{"formula": "orthorhombic NiO₅Ti₂", "sg": "Cmcm", "case": "N-on-O substitution (next to 1 Ni and 3 Ti), 1 in 30", "xc": "PBEsol", "net spin moment of the cell [μB]": 11, "largest spin moment on one atom [μB]": 1.504}
{"formula": "rhombohedral perovskite AlBiO₃", "case": "Nb-on-Bi substitution, 1 in 8", "xc": "PBEsol", "net spin moment of the cell [μB]": 2, "largest spin moment on one atom [μB]": 1.026}
{"formula": "SrBeF4", "sg": "P21/c", "case": "Al substituting for Be, 1 in 8", "xc": "r²SCAN+D3(BJ)-ATM", "net spin moment of the cell [μB]": 1, "largest spin moment on one atom [μB]": 0.089}
{"formula": "rock-salt tin(II) telluride", "case": "Ir-on-Sn substitution, 1 in 16", "xc": "r²SCAN+rVV10", "remark": "doubtful", "net spin moment of the cell [μB]": 1, "largest spin moment on one atom [μB]": 0.357}
{"formula": "rhombohedral O₅Sc₂Zn₂", "sg": "R3m", "case": "neutral Zn-on-Sc antisite (5-fold site), 36-atom cell", "xc": "EV93", "remark": "doubtful: the moment doesn't fit the electron count, so bands are partly filled on this k-mesh", "net spin moment of the cell [μB]": 0.878, "largest spin moment on one atom [μB]": 0.154}
{"formula": "tetragonal AgAlGeO₄", "sg": "I4̄", "case": "Zn-on-Al substitution, 1 in 5", "xc": "r2SCAN", "net spin moment of the cell [μB]": 1, "largest spin moment on one atom [μB]": 0.116}
{"formula": "ZnV2O6", "sg": "C2", "case": "Cr substituting for Zn, 1 in 4", "xc": "PBEsol", "net spin moment of the cell [μB]": 4, "largest spin moment on one atom [μB]": 2.369}
{"formula": "MgTl2SnS4", "sg": "I-42m", "case": "Bi substituting for Sn, 1 in 4", "xc": "PBEsol", "net spin moment of the cell [μB]": 0.925, "largest spin moment on one atom [μB]": 0.144}
{"formula": "zinc-blende CdSe", "sg": "F-43m", "case": "Ru substituting for Cd, 1 in 16", "xc": "PBEsol", "remark": "doubtful: the moment doesn't fit the electron count, so bands are partly filled on this k-mesh", "net spin moment of the cell [μB]": 1.75, "largest spin moment on one atom [μB]": 0.990}
{"formula": "hexagonal Al₂N₃Sc", "sg": "P6̄m2", "case": "Hg-on-Al substitution (site 1 of 3), 1 in 12", "xc": "r²SCAN+rVV10", "net spin moment of the cell [μB]": 1, "largest spin moment on one atom [μB]": 0.182}
{"formula": "rhombohedral Sb₂SnTe₄", "sg": "R3̄m", "case": "Co-on-Sn substitution, 1 in 4", "xc": "r²SCAN+rVV10", "remark": "doubtful: the moment doesn't fit the electron count, so bands are partly filled on this k-mesh", "net spin moment of the cell [μB]": 2.405, "largest spin moment on one atom [μB]": 1.973}
{"formula": "MgAgAs-type GePtTi", "case": "Lu-on-Pt substitution, 1 in 8", "xc": "r²SCAN+D3(BJ)-ATM", "net spin moment of the cell [μB]": 3, "largest spin moment on one atom [μB]": 1.236}
{"formula": "rhombohedral ordered AlP₀.₅Sb₀.₅", "sg": "R3m", "case": "neutral Al-on-Sb antisite (site 1 of 2), 72-atom cell", "xc": "r2SCAN", "remark": "doubtful", "net spin moment of the cell [μB]": 0.500, "largest spin moment on one atom [μB]": 0.078}
{"formula": "monoclinic AlGaIn₆N₈", "sg": "Cm", "case": "neutral In monovacancy (site 6 of 6), 32-atom cell", "xc": "B3PW91", "net spin moment of the cell [μB]": 3, "largest spin moment on one atom [μB]": 0.563}
{"formula": "triclinic HS₂Sb", "sg": "P1̄", "case": "neutral H monovacancy, 32-atom cell", "xc": "LDA", "remark": "doubtful: the moment doesn't fit the electron count, so bands are partly filled on this k-mesh", "net spin moment of the cell [μB]": 0.874, "largest spin moment on one atom [μB]": 0.120}
{"formula": "NaCaIrH6", "sg": "F-43m", "case": "neutral Ir-on-Na antisite, 72-atom cell", "xc": "PBEsol", "net spin moment of the cell [μB]": 2, "largest spin moment on one atom [μB]": 0.704}